First-principles data

According to rMS-RPBEl, substitutional nickel on the iron site (Ni_Fe) in Heusler FeCo2Ge (25% Ni doping) has a DOS near EF (about ±0.4 eV) of 0.543 states/eV per atom, an electron spin polarization in an energy window around EF of -37.10 %, a net spin magnetisation per cell of 20.55 Bohr magnetons and a maximum local spin moment of 2.968 Bohr magnetons. According to r2SCAN, neutral sulfur on the selenium site (S_Se) in tetragonal ReSSe (space group I-4m2, No. 119) (cell size N_atoms = 24) has a mean outward relaxation of the nearest neighbours around the defect of -0.028 Å and a maximum displacement of a host atom from its unrelaxed position of 0.035 Å. According to r2SCAN, monoclinic Rb2PbGe2Se4 (space group C2/m, No. 12) has a ΔHf of -0.75 eV/atom. At the LDA level, tetragonal Rb2SeF4Br2 (space group I4/mmm, No. 139) shows a computed widest band gap in the vicinity of the Fermi level of 2.018 eV and a computed E_LUMO − E_HOMO of 2.018 eV. According to MACE-MPA-0 (machine-learned potential), the (11-20) face of rhombohedral LaFeSi2 (space group R-3m, No. 166) (5.9 Å thin film) has a surface energy of 1.27 J m⁻². At the MACE-MPA-0 (machine-learned potential) level, orthorhombic TiNi3Al6 (space group Amm2, No. 38) shows a ΔHf of -0.41 eV/atom. According to r2SCAN, the (10-10) face of rhombohedral Zr6RuIn (space group R-3, No. 148) (7.0 Å thin film) has an average distance from each atom to its closest neighbor of 2.725 Å, a slab thickness d between the centres of the outermost atoms of 6.293 Å and a closest atom–atom distance of 2.489 Å. At the PBEsol level, HgCoC4N4S4 (space group C2) (remark: doubtful: it relaxed to a cell whose proportions differ from the given one's by over 8%) shows a computed widest band gap in the vicinity of the Fermi level of 0.910 eV and a computed E_LUMO − E_HOMO of 0.910 eV. According to r2SCAN, orthorhombic LiCuIn4AsPS4 (space group Pmn21, No. 31) has an average distance between P and its 4 nearest neighbours of 2.539 Å. According to HSE06, the (110) surface of CaLa4Zn5 (space group P4/mmm) (5.2 Å film) (remark: doubtful: it includes the strain energy of another functional's geometry) has a surface energy of 0.84 J m⁻². At the PBEsol level, neutral magnesium on the silver site (Mg_Ag) in tetragonal Mg2Au2Ag (space group P4/mbm, No. 127) (30 atoms per supercell, pure elements as reference) shows a formation energy of -0.77 eV. According to HSEsol+SOC, a freestanding sheet of trigonal LaGeI (space group P-3m1, No. 164) (layer count 1) (remark: doubtful) has a DOS near EF (about ±0.2 eV) of 0.260 states/eV per atom. At the r2SCAN level, Co3Cu (space group Pmmn) shows a mass per unit volume of 9.123 g/cm³, an average distance from each atom to its closest neighbor of 2.479 Å, a lattice parameter a of 4.073 Å, a cell parameter along the b axis of 4.979 Å, a lattice parameter c of 4.313 Å and an average distance between Cu and its 12 nearest neighbours of 2.493 Å. According to HSE06, a neutral missing chromium atom (V_Cr) (3-fold site) in tetragonal Cr5B2Ge (space group I4/mcm, No. 140) (cell size N_atoms = 32) has a DOS near EF (about ±0.4 eV) of 0.541 states/eV per atom. According to PET-OMat-S (machine-learned potential), trigonal ordered Ta1.75Nb0.25C (space group P3m1, No. 156) has a bulk elastic modulus of 230 GPa. At the WC level, the (001) surface of BaScTe3 (space group C2/m) (8.1 Å film) (remark: doubtful: it includes the strain energy of another functional's geometry) shows a surface energy of 0.48 J m⁻². At the HISS level, the (110) face of tetragonal WRu2Zn (space group P4/mmm, No. 123) (4.3 Å thin film) (remark: doubtful: it includes the strain energy of another functional's geometry) shows a surface energy of 2.77 J m⁻². At the r2SCAN level, monoclinic Pd3NiSi4 (space group Pm, No. 6) shows a ΔHf of -0.48 eV/atom. According to PBEsol, a neutral missing hafnium atom (V_Hf) (site 2 of 2) in rhombohedral BaHf4S8 (space group R-3m, No. 166) (cell size N_atoms = 26) has a DOS near EF (about ±0.4 eV) of 0.349 states/eV per atom. According to HSE06, the (11-20) face of rhombohedral Cd2Zn2S3Te (space group R3m, No. 160) (6.1 Å thin film) has a computed band gap Eg of 2.69 eV. According to HSE06, the (010) face of orthorhombic CdZn2Te3 (space group Imm2, No. 44) (6.6 Å thin film) has a surface energy of 0.28 J m⁻². At the rVV10 level, a freestanding sheet of monoclinic Ge2SnF8 (space group C2/m, No. 12) (layer count 1) shows a conduction-band effective mass of 0.73 m_0. According to r2SCAN, substitutional strontium on the potassium site (Sr_K) in monoclinic KNaRu2O6 (space group C2/c, No. 15) (sublattice concentration 1/4) (remark: not the ground state) has a maximum local spin moment of 0.497 Bohr magnetons. At the HSE03 level, orthorhombic TiTaB3 (space group Cmcm, No. 63) shows a computed band gap Eg of 0.00 eV. According to PBEsol, the (010) surface of FeSb2 (space group Pnnm) (12.9 Å film) (remark: doubtful) has a net magnetic moment μ of 0.17 Bohr magnetons per atom. At the MACE-MPA-0 (machine-learned potential) level, substitutional lithium on the cobalt site (Li_Co) in B2 CoAl (space group Pm-3m, No. 221) (sublattice concentration 1/16) shows an energy of substitution of 1.08 eV. According to SevenNet-l3i5+D3(BJ) (machine-learned potential), orthorhombic Cu2LaSbO2SSe (space group Imm2, No. 44) has a Hill shear modulus of 35.36 GPa, a VRH-averaged elastic modulus E of 93.37 GPa, a max. Γ phonon freq. (computed cell) of 534.9 1/cm, an E_mix (ref. Cu2Sb2O2SSe and Cu2La2O2SSe, both P4mm) of -35.37 meV/atom, a Poisson's ratio (Voigt–Reuss–Hill average) of 0.320 and a longitudinal acoustic velocity (polycrystalline average) of 4.439 km s⁻¹. According to PBEsol, monoclinic Ca3Mg2Al7 (space group C2/m, No. 12) has a DOS near EF (about ±0.4 eV) of 0.425 states/eV per atom. At the PBEsol level, a neutral Ca vacancy in Ca2AgIn8 (space group P4/mmm) (33-atom cell) shows a DOS near EF (about ±0.4 eV) of 0.433 states/eV per atom. At the PBEsol+DMFT level, trigonal RbCoO6I (space group P312, No. 149) shows a largest persistent d-electron local moment in the paramagnet of 0.982 Bohr magnetons and a largest instantaneous d-shell moment m_inst of 1.546 Bohr magnetons. At the HSE06 level, hexagonal Ag3Zn3In (space group P63/m, No. 176) shows a DOS near EF (about ±0.4 eV) of 0.214 states/eV per atom. According to HSE06, the (110) face of tetragonal MgAu2Bi (space group P4/mmm, No. 123) (12.1 Å thin film) has a vacuum work function of 4.19 eV.